First-principles data

formula	space group	system	functional	remark	result
Immm Nb3B4(001) on top of Pm-3n Cr3Si(100)	-	-	r2SCAN+rVV10	-	interface separation energy 5.65 J/m²; shortest distance across the interface 2.31 Å; contact potential difference (CPD) 0.176 eV
P42/mnm SnO2(100) deposited on P42/mnm MgSb2O6(001), lattice match 3	-	-	r2SCAN+rVV10 with HSE06 band edges	-	valence band discontinuity ΔEv (positive if higher in SnO2) 0.236 eV; conduction band discontinuity ΔEc (positive if higher in SnO2) -0.183 eV
Os(0001)/SnSe2 monolayer contact	-	-	r2SCAN+rVV10 with HSE06 band edges	the sheet didn't stay whole; this method failed a lab check: a barrier's change between two contacts, against spectra	Schottky barrier to the conduction band 0.208 eV; Schottky barrier to the valence band 1.23 eV
Pd(111)/MoSSe monolayer (Se side down) contact	-	-	r2SCAN+rVV10	-	unrelaxed interfacial cleavage energy 1.29 J/m²; interlayer distance 2.40 Å; work function Φ of the contact 5.28 eV; ΔE_vac on adding the sheet 0.186 eV
2D heterostructure MoSe2/MoTe2	-	-	r2SCAN+rVV10 with HSE06 band edges	this method failed a lab check: barrier for holes	valence band discontinuity ΔEv (positive if higher in MoTe2) 0.472 eV
P63/mmc Mg(0001) on top of Fd-3m HfW2(111)	-	-	r2SCAN+rVV10	-	interface separation energy 3.68 J/m²; shortest distance across the interface 2.92 Å; contact potential difference (CPD) -1.28 eV
Zn0.375Cd0.625Se/Hg0.125Cd0.25Mg0.625S0.375Se0.625 on a (001) InP substrate	-	-	HSE06+SOC	-	conduction band discontinuity ΔEc (positive if higher in Hg0.125Cd0.25Mg0.625S0.375Se0.625) 0.287 eV; valence band discontinuity ΔEv (positive if higher in Zn0.375Cd0.625Se) 0.519 eV; theoretical Eg(Zn0.375Cd0.625Se) 1.62 eV; theoretical Eg(Hg0.125Cd0.25Mg0.625S0.375Se0.625) 2.42 eV
I-42m Cu2CdGeTe4(110) deposited on F-43m SiC(110), lattice match 2	-	-	r2SCAN+rVV10 with HSE06 band edges	-	valence band discontinuity ΔEv (positive if higher in Cu2CdGeTe4) 1.12 eV; conduction band discontinuity ΔEc (positive if higher in Cu2CdGeTe4) -0.580 eV
Cc Ga2Se3(010) on top of I-42d MgGeP2(110)	-	-	r2SCAN+rVV10	-	interface separation energy 1.32 J/m²; shortest distance across the interface 2.29 Å; interface dipole Δ -0.314 eV
intermetallic ZrZn2Sn	#123	pair: Sn Zn	a learned potential	-	energy cost of the most favorable two-atom site exchange from a machine learning interatomic potential, in cells relaxed by that potential and not by DFT 0.25 eV; E(lowest other ordering) − E(crystal) from an ML potential (ML-relaxed cells without DFT relaxation, smallest cells only unless clearly negative in another) -10 meV/atom
Fm-3m Xe(100) deposited on P42/mnm SnO2(100)	-	-	r2SCAN+rVV10 with HSE06 band edges	-	valence band discontinuity ΔEv (positive if higher in Xe) 1.11 eV; conduction band discontinuity ΔEc (positive if higher in Xe) 5.22 eV
Fm-3m NdSe(100) on I4/mmm ZrAl3(001)	-	-	r2SCAN+rVV10	-	interface separation energy 1.44 J/m²; shortest distance across the interface 3.02 Å; contact potential difference (CPD) -1.73 eV